Calculated properties

## bare Ru(0001), reaction Hf(OtBu)4 → C16H35HfO4* + H* (by C-H scission; Hf(OtBu)4 = tetrakis(tert-butoxo)hafnium) at a full inhibitor layer of 3-hexyne (bound by hexyne → C6H9* + ½ H2; 3.2 per nm²), 1.57 nm² cell, gas at 10 Pa
transition-state theory on rev-vdW-DF2//r2SCAN+rVV10 results
remark: not checked against measurements; an unconfirmed saddle; assumes that the H is carried off; the inhibitors move aside, over an unknown barrier; with estimated vibrations
common logarithm of the net per-site reaction rate in s⁻¹ at 150 °C, competition from other reactions ignored: -23.8
common logarithm of the net per-site reaction rate in s⁻¹ at 250 °C, competition from other reactions ignored: -20.4
common logarithm of the net per-site reaction rate in s⁻¹ at 350 °C, competition from other reactions ignored: -18.0

## a-In–Ga–Zn–O with cation ratio In:Ga:Zn = 4:2:3, In atom (bonded to 6 O at 2.14 to 2.37 Å), defect-free, melt-quenched sample 1
DFT (r2SCAN) results
remark: such values missed their lab check, which had only other elements; a learned potential made the glass
¹¹⁵In nuclear quadrupole coupling constant (C_Q): 175 MHz
quadrupole asymmetry parameter η: 0.19

## amorphous SiO2 with 4.1 OH per nm², C atom (in C12H14Hf; bonded to 3 C and Hf; one of 2 alike) of the adsorbed product of the step O-H* + O-Hf(MeCp)2(OMe)* → (O)2Hf(MeCp)2* + MeOH (earlier: Hf(MeCp)2Me(OMe) binds at O-H and loses Me as CH4), coverage 0.69 per nm²
r2SCAN ΔSCF on r2SCAN+rVV10 geometries results
remark: its lab check passed, but had no case like this; one small patch, and a learned potential made the glass; the surface is metastable, as it has a lower form; the product may have lower forms
binding energy E_b of the carbon 1s level with respect to the vacuum level of the surface without adsorbates (calibrated to one measured line): 290.33 eV

## a-Al2O3 (7.2 F/nm²), surface Al atom (bonded to F and 4 O, and to N of the adsorbate; 1.7 Å below the adsorbate-free surface's top heavy atom) beside intact adsorbed N2H4, surface coverage 0.90 nm⁻²
HSE06 ΔSCF on r2SCAN+rVV10 geometries results
remark: its lab check passed, but had no case like this; one small patch, and a learned potential made the glass; the surface is metastable, as it has a lower form; its calibration, in a metal, may not carry over
binding energy E_b of the aluminum 2p3/2 level with respect to the vacuum level of the surface without adsorbates (calibrated to one measured line): 81.68 eV

## oxygen vacancy in amorphous In–Ga–Zn–O (In:Ga:Zn = 2:1:3), E_F at CBM, ½O2 as reference state, 162-atom structure no. 4
HSE06 (relaxed in HSE06) results
remark: a learned potential made the glass; not checked against measurements
defect formation energy at the lowest-energy site, q = 0: 2.47 eV

## monoclinic HfO2, N_O-H_i complex, O site with Hf coordination number 4 and average bond distance 2.20 Å, supercell moment 1 μB for charge -1, 0 μB for charge -2, metastable atomic arrangement for charge -1
HISS results
remark: one charge is never the lowest (negative U); the pair isn't bound at some charges; one vibration describes it poorly; the host also self-traps holes; such values missed their lab check
0 K emission peak width (FWHM) for capture of a VBM hole by the -2 charge state: 0.59 eV

## ordered Sc0.125Al0.875N (#8), Mg_i center, ordered compound, μ_i set to the pure elements
hybrid DFT (HSE06) results
remark: a lower state may be missing; not checked against measurements
energy of defect formation with the Fermi level at the gap centre: 2.82 eV
most stable charge state with the Fermi level at midgap: 2 e
defect formation energy at the valence band maximum (q = +2): -2.55 eV
defect formation energy at the valence band maximum (q = +1): 2.08 eV

## gas-phase DI channel e⁻ + AsO2Cl → 2e⁻ + AsOCl⁺ + O
ωB97M-V//ωB97X-D3(BJ) results
remark: not checked against measurements; unsure, as CCSD(T) disagrees
thermochemical threshold E_th(0 K): 13.32 eV

## gallium zinc oxide (amorphous, 1 Ga per 5 Zn), O atom (bonded to 4 Zn at 1.95 to 2.04 Å), defect-free, melt-quenched sample 2
LAK on r2SCAN geometries results
remark: such values missed their lab check; a learned potential made the glass
¹⁷O NMR quadrupolar coupling parameter C_Q: 2.59 MHz

## hexagonal La2O3, Ge_La-Vac_O complex, lowest formation energy configuration for each q
hybrid DFT (HSE06) results
remark: not checked against measurements
P_min (q = +3, E_F at VBM), lowest principal value of the elastic dipole tensor P_ij (P > 0 for expansion): -8.4 eV
middle eigenvalue of the elastic dipole tensor, charge state +3, E_F at the valence band maximum (positive for lattice expansion): -2.9 eV
largest elastic dipole eigenvalue at charge +3, Fermi energy at the valence-band maximum (positive if the lattice expands): 9.7 eV

## amorphous InGaZnO4 of low density (5.24 g/cm³), O atom (bonded to 1 Ga and 2 Zn; to 1 Ga and 3 Zn without the defect; 3.20 Å from the defect) at an O vacancy (charge +2; the missing O was bonded to 2 Ga and 1 Zn; nearest metals Ga at 2.2 Å, Zn at 2.3 Å, Ga at 2.6 Å, Zn at 3.0 Å and Ga at 3.3 Å)
LAK on r2SCAN geometries results
remark: such values missed their lab check; a learned potential made the glass; the structure isn't a minimum in HSE06; includes a lasting rearrangement of the glass
¹⁷O NMR quadrupolar coupling parameter C_Q: 3.79 MHz

## aqueous cleavage of the Si-C bond of Si(OH)3-C2H5 (a cluster model of a low-k film, as made or after a plasma) by water, in pure water, 3 extra waters treated explicitly, direct reaction without adduct formation, not the most favorable pathway found
PBE0-D3(BJ)/SMD//B3LYP-D4 results
remark: this method missed its lab check
overall free-energy barrier ΔG‡ (25 °C, largest climb from the reactants or any earlier minimum): 200.0 kJ mol⁻¹